[r2SCAN on HSE06 geometries] diamond cubic Si, Os interstitial (Os_i), charge -1, spin 1/2, about D2d symmetry, nucleus: Si with 4 Si at 2.35 to 2.36 Å, 5.95 Å from the atom with the most spin, mean of 8 alike (remark: the isotropic part lacks core polarization): isotropic ²⁹Si hyperfine coupling a = -8.02 MHz, axial ²⁹Si hyperfine coupling b (A∥ = a + 2b) = -0.73 MHz
[DD-PBE0 on HSE06 geometries] β-Si3N4, vacancy–C complex (VSi–CSi), charge 0, spin 1, about C1 symmetry, nucleus: Si with 4 N at 1.72 to 1.74 Å, 1.72 Å from the atom with the most spin (remark: the ground state is unsure; the isotropic part lacks core polarization): isotropic ²⁹Si hyperfine coupling a = 14.4 MHz, axial ²⁹Si hyperfine coupling b (A∥ = a + 2b) = -0.73 MHz
[PBEsol on HSE06 geometries] alpha-quartz SiO2 [P3221], F–Ge complex (F_i–Ge_Si), charge 0, spin 1/2, about C1 symmetry, nucleus: Si with 4 O at 1.60 to 1.67 Å, 1.67 Å from the atom with the most spin (remark: HSE06, which gave the structure, may spread the hole too far; the isotropic part lacks core polarization): isotropic ²⁹Si hyperfine coupling a = 21.1 MHz, axial ²⁹Si hyperfine coupling b (A∥ = a + 2b) = -0.64 MHz
[HSE06] zinc-blende SiGe [F-43m], silicon–germanium divacancy (VSi–VGe), an ordered alloy, charge -3, spin 1/2, about C1 symmetry, nucleus: Si with 3 Ge at 2.48 to 2.60 Å and 1 Si at 2.80 Å, 4.29 Å from the atom with the most spin (remark: sensitive to the k-mesh; rough, as it's sensitive to the k-mesh; the isotropic part lacks core polarization): isotropic ²⁹Si hyperfine coupling a = 58.9 MHz, axial ²⁹Si hyperfine coupling b (A∥ = a + 2b) = -2.11 MHz
[HSE06] 4H-SiC [P63mc], As on Si's site next to a vacancy of Si, 4H polytype, charge -1, spin 1, on the quasi-cubic site of Si and the quasi-cubic site of Si, about C1 symmetry, nucleus: Si with 4 C at 1.83 to 1.90 Å, 1.83 Å from the atom with the most spin, the lower in isotropic coupling's size of 2 such (remark: the isotropic part lacks core polarization): isotropic ²⁹Si hyperfine coupling a = 16.2 MHz, axial ²⁹Si hyperfine coupling b (A∥ = a + 2b) = 0.25 MHz